Calculated properties

Within r²SCAN, static, by perturbation theory, BONH2 (Pna21) is found to have a static SHG d_max (parallel polarizations) of 1.50 pm/V and a powder average of the second-order non-linear coefficient d at zero frequency of 1.28 pm/V.
rhombohedral PO2 (#160) was studied in r²SCAN, static, by perturbation theory, where its static SHG d_max (parallel polarizations) equals 1.02 pm/V and its powder average of the second-order non-linear coefficient d at zero frequency equals 0.71 pm/V.
Within r²SCAN, static, by perturbation theory, triclinic Mg2Sb3(BF4)4F9 (#1) is found to have a static SHG d_max (parallel polarizations) of 1.70 pm/V and a powder average of the second-order non-linear coefficient d at zero frequency of 0.93 pm/V.
Within r²SCAN, static, by perturbation theory, triclinic TlNbI3Br2Cl (#1) is found to have a static SHG d_max (parallel polarizations) of 77.70 pm/V and a powder average of the second-order non-linear coefficient d at zero frequency of 39.48 pm/V.
Within r²SCAN, static, by perturbation theory, NbOCl2 (C2) is found to have a static SHG d_max (parallel polarizations) of 24.93 pm/V and a powder average of the second-order non-linear coefficient d at zero frequency of 10.31 pm/V.